First-principles data

short-circuited Ru(0001)/ZrO2(111)/Ru(0001) capacitor with a polar Pca2_1 film, 6 cation planes thick, hcp Ru strained to fit the film, abrupt single-domain model, polarization counted from cubic fluorite, with 1/2 N added for each outermost cation at its top interface, polarized away from the top interface by PBEsol on r2SCAN+rVV10 geometries (remark: the same calculation in HSE06 missed its lab check) → electron barrier Φe at the interface with negative bound polarization charge 1.63 eV, electron barrier height for polarization directed toward the interface 1.61 eV, hole Schottky barrier height with polarization pointing away from the interface 2.18 eV, p-type Schottky barrier with polarisation pointing towards the interface 2.21 eV
a shorted capacitor of polar (Pca21) Hf0.5Zr0.5O2 (001) between NbN(001) electrodes, 8 cation planes thick, ordered alloy, rock-salt NbN strained to fit the film, abrupt single-domain model, polarization counted from cubic fluorite by PBEsol on r2SCAN+rVV10 geometries (remark: the same calculation in HSE06 missed its lab check; the electrode is strained by up to 6.6%; the film became distorted at an interface) → electron barrier Φe at the interface with negative bound polarization charge 2.05 eV, electron barrier height for polarization directed toward the interface 0.94 eV, hole Schottky barrier height with polarization pointing away from the interface 1.98 eV
a shorted capacitor of polar (Pca21) HfO2 (001) between W(110) electrodes, 8 cation planes thick, bcc W strained to fit the film, abrupt single-domain model, polarization counted from cubic fluorite, with 1/2 O added for each outermost cation at its top interface, polarized away from the top interface by RPBE on r2SCAN+rVV10 geometries (remark: the same calculation in HSE06 missed its lab check) → electron barrier Φe at the interface with negative bound polarization charge 1.85 eV, electron barrier height for polarization directed toward the interface 2.17 eV, hole Schottky barrier height with polarization pointing away from the interface 2.72 eV, p-type Schottky barrier with polarisation pointing towards the interface 2.41 eV
capacitor at V = 0 (film: wurtzite Al0.86Sc0.14N (0001), both electrodes: VN (111) with N termination), 8 cation planes thick, ordered alloy with zigzag chains of the rarer cation, rock-salt VN strained to fit the film, abrupt single-domain model by PBEsol with a finer k-mesh on r2SCAN+rVV10 geometries (remark: the same calculation in HSE06 missed its lab check; an electrode reconstructed) → electron barrier Φe at the interface with negative bound polarization charge 2.40 eV, electron barrier height for polarization directed toward the interface 2.53 eV, hole Schottky barrier height with polarization pointing away from the interface 0.99 eV, p-type Schottky barrier with polarisation pointing towards the interface 0.86 eV
wurtzite AlN(0001) thin-film capacitor with its top and bottom Pt(111) electrodes shorted together, 8 cation planes thick, fcc Pt strained to fit the film, single domain, with 1/3 F added for each outermost cation at its top interface, polarized away from the top interface by PBEsol on r2SCAN+rVV10 geometries (remark: the same calculation in HSE06 missed its lab check; an interface reacted) → electron barrier Φe at the interface with negative bound polarization charge 2.59 eV, electron barrier height for polarization directed toward the interface 3.01 eV, hole Schottky barrier height with polarization pointing away from the interface 1.65 eV, p-type Schottky barrier with polarisation pointing towards the interface 1.22 eV
a shorted capacitor of polar (Pca21) Hf0.5Zr0.5O2 (111) between Pt(111) electrodes, 6 cation planes thick, ordered alloy, fcc Pt strained to fit the film, abrupt single-domain model, polarization counted from cubic fluorite, with 1/2 H added for each outermost cation at its top interface, polarized away from the top interface by HSE06 band edges on the r2SCAN+rVV10 line-up (remark: this method missed its lab check) → electron barrier Φe at the interface with negative bound polarization charge 2.50 eV, electron barrier height for polarization directed toward the interface 2.75 eV, hole Schottky barrier height with polarization pointing away from the interface 3.23 eV, p-type Schottky barrier with polarisation pointing towards the interface 2.98 eV
ferroelectric o-phase (Pca21) HfO2 (001) layer between two grounded Ti-terminated TiN (111) contacts, 8 cation planes thick, rock-salt TiN strained to fit the film, abrupt single-domain model, polarization counted from cubic fluorite, with 1/2 O added and 1/2 H added for each outermost cation at its top interface, polarized away from the top interface by LDA on r2SCAN+rVV10 geometries (remark: the same calculation in HSE06 missed its lab check) → electron barrier Φe at the interface with negative bound polarization charge 0.89 eV, electron barrier height for polarization directed toward the interface 1.04 eV, hole Schottky barrier height with polarization pointing away from the interface 3.42 eV, p-type Schottky barrier with polarisation pointing towards the interface 3.27 eV
a shorted capacitor of wurtzite Al0.86B0.14N (0001) between Mo(111) electrodes, 8 cation planes thick, ordered alloy with zigzag chains of the rarer cation, bcc Mo strained to fit the film, abrupt single-domain model by PBEsol on r2SCAN+rVV10 geometries (remark: the same calculation in HSE06 missed its lab check) → electron barrier Φe at the interface with negative bound polarization charge 2.71 eV, electron barrier height for polarization directed toward the interface 2.01 eV, hole Schottky barrier height with polarization pointing away from the interface 1.66 eV, p-type Schottky barrier with polarisation pointing towards the interface 2.36 eV
shorted capacitor of wurtzite AlN (0001) on Pt(111) and under Ti-ended TiN(111), 8 cation planes thick, fcc Pt and rock-salt TiN strained to fit the film, abrupt single-domain model, polarized away from the top interface by RPBE on r2SCAN+rVV10 geometries (remark: the same calculation in HSE06 missed its lab check) → electron barrier Φe at the interface with negative bound polarization charge 1.86 eV, electron barrier height for polarization directed toward the interface 3.06 eV, hole Schottky barrier height with polarization pointing away from the interface 2.52 eV, p-type Schottky barrier with polarisation pointing towards the interface 1.32 eV
VN(001)/P4mm-KNbO3(001)/VN(001) capacitor under short-circuit boundary conditions, 17 cation planes thick, ending in KO, rock-salt VN strained to fit the film, started as one domain, polarity named as it started by PBEsol on r2SCAN+rVV10 geometries (remark: the same calculation in HSE06 missed its lab check; the film split into two opposed domains, so its polarization and field are only means; carriers spilled into the film in r2SCAN+rVV10, so barriers and fields reflect a pinned band edge, not the interface; rough, as the potential in the film isn't linear) → electron barrier Φe at the interface with negative bound polarization charge -0.55 eV, electron barrier height for polarization directed toward the interface -0.57 eV, hole Schottky barrier height with polarization pointing away from the interface 2.05 eV, p-type Schottky barrier with polarisation pointing towards the interface 2.07 eV
wurtzite Al0.86Sc0.14N(0001) thin-film capacitor with its top and bottom Ta(111) electrodes shorted together, 8 cation planes thick, ordered alloy with zigzag chains of the rarer cation, bcc Ta strained to fit the film, abrupt single-domain model by TASK on r2SCAN+rVV10 geometries (remark: the same calculation in HSE06 missed its lab check; an electrode reconstructed) → electron barrier Φe at the interface with negative bound polarization charge 1.97 eV, electron barrier height for polarization directed toward the interface 1.95 eV, hole Schottky barrier height with polarization pointing away from the interface 2.44 eV, p-type Schottky barrier with polarisation pointing towards the interface 2.46 eV
a shorted capacitor of polar (Pca21) Hf0.5Zr0.5O2 (001) between Ti-ended TiN(111) electrodes, 8 cation planes thick, ordered alloy, rock-salt TiN strained to fit the film, abrupt single-domain model, polarization counted from cubic fluorite, with Hf in place of all the outermost cations at its top interface, polarized toward the top interface by RPBE on r2SCAN+rVV10 geometries (remark: the same calculation in HSE06 missed its lab check) → electron barrier Φe at the interface with negative bound polarization charge 0.80 eV, electron barrier height for polarization directed toward the interface 0.89 eV, hole Schottky barrier height with polarization pointing away from the interface 3.38 eV, p-type Schottky barrier with polarisation pointing towards the interface 3.29 eV